First-principles data

The etch step *AuF2 + *F → AuF3(g) (the Au is an adatom, and takes F from the terrace) on Au(111) bearing 0.9 terrace F per nm² (1.16 nm² supercell) was studied in r²SCAN+rVV10, where its Au-F distance at the transition state (a bond that the reaction forms) equals 2.07 Å, its Au-F distance at the transition state (a bond that the reaction breaks) equals 3.86 Å and its lower bound on the transition state's imaginary frequency equals 76 cm-1.